Simulation summary

compound  symmetry  case  functional  remark  result  experiment
Mn2STe  P-6m2  -  LDA  -  average Fermi velocity 2.965 10⁵ m/s; largest local spin magnetic moment μ_spin 3.761 μB  -
Si2 Th1  #225  -  LDA  doubtful  average Fermi velocity 6.900 10⁵ m/s  -
Ag3 Ni1  #221  -  PBEsol  -  average Fermi velocity 4.459 10⁵ m/s  -
Au1 In1  #164  -  PBEsol  doubtful  average Fermi velocity 8.537 10⁵ m/s  -
Na1 Sn3  #221  +1.2% [001] uniaxial strain  LDA  doubtful  average Fermi velocity 7.381 10⁵ m/s  -
Co1 Rh1  #11  using the CoFe cell parameters  PBEsol  doubtful  average Fermi velocity 2.002 10⁵ m/s  -
Co1 Ta1  #221  -  PBEsol  not the ground state  average Fermi velocity 2.625 10⁵ m/s; spin polarization near the Fermi level -4.56 %; largest local spin magnetic moment μ_spin 1.340 μB  -
InGaNSb  R3m  -2.4% uniaxial strain along [0001], other dimensions held  r²SCAN  doubtful  average Fermi velocity 5.011 10⁵ m/s  -
Cu3 Ni1  #139  +2% [100] uniaxial strain  PBEsol  -  average Fermi velocity 5.650 10⁵ m/s; total energy per atom referenced to zero strain 1.447 meV/atom; σ_uniaxial (tensile > 0) 2.259 GPa  -
CeS  Fm-3m  on the lattice of LaS  WC  -  average Fermi velocity 1.162 10⁵ m/s; largest local spin magnetic moment μ_spin 0.708 μB  unstrained CeS (cubic, Fm-3m): ordered moment = 0.57 μB (for Ce, 4.2 K)
ZrTe  P-6m2  -  PBE  -  average Fermi velocity 2.729 10⁵ m/s  -
VMn  Pm-3m  +1.8% shear strain between [001] and [110]  TPSS  -  average Fermi velocity 5.510 10⁵ m/s; total energy per atom referenced to zero strain 1.304 meV/atom; shear stress component 1.951 GPa  -
hcp Pd  -  -  r²SCAN  doubtful  average Fermi velocity 2.391 10⁵ m/s  -
Hg1 Pb1 Se1 Te1  #160  -  rSCAN  -  average Fermi velocity 3.855 10⁵ m/s  -
α-Ta2C  P-3m1  -1% biaxial strain in the (0001) plane  MS2  doubtful  average Fermi velocity 4.218 10⁵ m/s  -
NiCu  P-6m2  -  RPBE  -  average Fermi velocity 3.443 10⁵ m/s  -
N2 Ta1 Zr1  #123  -  TPSS  doubtful  average Fermi velocity 9.203 10⁵ m/s  -
Ge2 Ti1  #191  -  PBEsol  -  average Fermi velocity 5.463 10⁵ m/s; energy relative to the Immm phase 200.4 meV/atom  -
Cu1 Sb2 Si1  #123  at a pressure of 6 GPa  PW91+SOC  doubtful  average Fermi velocity 9.718 10⁵ m/s  -
In  R-3m  -  LDA  doubtful  average Fermi velocity 11.11 10⁵ m/s  -
N1 Zr1  #194  +2.25% (10-10) biaxial strain  PBE  doubtful  average Fermi velocity 4.476 10⁵ m/s  -
NaCl-type AgF  -  -  PBEsol  -  average Fermi velocity 2.144 10⁵ m/s; elastic modulus C11 86.85 GPa; elastic modulus C12 72.14 GPa; elastic modulus C44 -6.99 GPa  -
Pb3 Sr1  #221  +2% (111) biaxial strain  SCAN  doubtful  average Fermi velocity 5.374 10⁵ m/s  -
C1 N1 Nb2  #123  shear strain of +0.75% between the [110] and [001] directions  PBE  -  average Fermi velocity 7.751 10⁵ m/s; total energy per atom referenced to zero strain 0.264 meV/atom; shear stress component 1.013 GPa  -
Eu1 Mg1  #221  -1% [001] uniaxial strain  PBE  -  average Fermi velocity 2.287 10⁵ m/s; largest local spin magnetic moment μ_spin 6.606 μB; total energy per atom referenced to zero strain 0.301 meV/atom; σ_uniaxial (tensile > 0) -0.203 GPa  -
Bi1 Sb1  #123  Pm starting geometry  r2SCAN+SOC  doubtful  average Fermi velocity 12.33 10⁵ m/s  -
Co2CuAl  Pmmm  on the lattice of Ta2CuAl  revPBE  doubtful  average Fermi velocity 2.438 10⁵ m/s  -
Mg1 Se2 Zn1  #123  shear strain of +6.75% between the [110] and [001] directions  LDA  -  average Fermi velocity 3.596 10⁵ m/s  -
1T-PtTe₂  -  using the VTe₂ cell parameters  PBE+D3(BJ)  doubtful  average Fermi velocity 6.107 10⁵ m/s  -
P1 W1  #186  -  PBE  doubtful  average Fermi velocity 4.391 10⁵ m/s  -
Ge1 N2 Zn1  #187  -  LDA  -  average Fermi velocity 3.462 10⁵ m/s  -
Nb1 Ru2 Ti1  #225  -  LDA  -  average Fermi velocity 3.248 10⁵ m/s  -